DFT results

With AM05, we obtain for a neutral Sb vacancy (site 4 of 4) in InGa6As3Sb4 [Imm2, No. 44] (28-atom cell, from the pure elements) (remark: doubtful: it includes the strain energy of another functional's geometry) an energy of formation of 2.7 eV.
Calculations on SrLaPt2As2 [P-3m1, No. 164] with GGA-PBEsol yield a calculated bandgap of 0.0 eV.
With HSE12s, we obtain for neutral antisite Ti on the W sublattice in W2TiMoTe8 [P-6m2, No. 187] (36-atom cell) an electronic DOS in a window of about ±0.4 eV centered on the Fermi energy of 0.236 states/eV per atom.
With optPBE-vdW, we obtain for a neutral native Li interstitial in Li2SrSnSe4 [I-42m, No. 121] (32-atom cell, from the pure elements) (remark: doubtful: it includes the strain energy of another functional's geometry) an energy of formation of -0.1 eV.
Calculations on the (100) facet of BeZn2Te3 [Imm2, No. 44] (8.4 Å film) with PBEsol+D3 yield a conduction band minimum below the vacuum level of 3.1 eV.
Calculations on the (11-20) facet of Ba4SSe3 [R-3m, No. 166] (9.2 Å film) with SOGGA (remark: doubtful: it includes the strain energy of another functional's geometry) yield a surface energy γ of 0.6 J/m2.
Calculations on Co substituting for Ni in Mg2PdNi [P4/mmm] (25% Co) with LDA yield an electronic DOS in a window of about ±0.4 eV centered on the Fermi energy of 0.441 states/eV per atom, a cell spin magnetic moment of 0.000 Bohr magnetons and a maximum spin magnetic moment on a single atom of 0.000 Bohr magnetons.
With GGA-PBEsol, we obtain for Ta on the Zr site in cubic magnesium hexafluorozirconate (1 in 4) a cell spin magnetic moment of 1 Bohr magnetons and a maximum spin magnetic moment on a single atom of 0.510 Bohr magnetons.
With HSE, we obtain for the (10-10) facet of Ta4W5 [P-3m1, No. 164] (11.7 Å film) (remark: doubtful: it includes the strain energy of another functional's geometry) a surface energy γ of 3.6 J/m2.
Calculations on a neutral Ge vacancy in GaGeSb [P-3m1] (24-atom cell) with MS-B86bl yield an electronic DOS in a window of about ±0.4 eV centered on the Fermi energy of 0.276 states/eV per atom.
Calculations on NiZnGeO4 [Cmcm] with GGA-PBEsol (remark: not the ground state) yield a calculated largest energy gap near the Fermi level of 0.560 eV and a calculated E_LUMO − E_HOMO of 0.560 eV.
With r²SCAN, we obtain for a neutral Pt vacancy (next to 12 Mo) in WMo8Pt3 [P2/m, No. 10] (24-atom cell, from the pure elements) an energy of formation of 4.1 eV.
With r²SCAN, we obtain for a neutral O interstitial in CaSn2Sb [P4/mmm] (32-atom cell, from the pure elements) an energy of formation of -2.2 eV.
Calculations on S on the Br site (2-fold site) in InCdBr3 [Pnma, No. 62] (1 in 24) with r2SCAN+rVV10 yield a cell spin magnetic moment of 1 Bohr magnetons and a maximum spin magnetic moment on a single atom of 0.253 Bohr magnetons.
With HSE, we obtain for Cu on the Cd site in CdZn4O5 [I-4m2, No. 119] (1 in 5) a calculated E_LUMO − E_HOMO of 1.892 eV, a cell spin magnetic moment of 1 Bohr magnetons and a maximum spin magnetic moment on a single atom of 0.761 Bohr magnetons.
Calculations on Pb on the Sn site in Nb6FeSn [Pm-3, No. 200] (1 in 4) with r²SCAN yield an electron spin polarization in an energy window around EF of 19.49 %, a cell spin magnetic moment of 5.67 Bohr magnetons and a maximum spin magnetic moment on a single atom of 2.692 Bohr magnetons.